## F₄Rb₂V (I4/mmm), spins parallel
GGA-PBEsol results
largest spin moment on one atom: 2.644 μB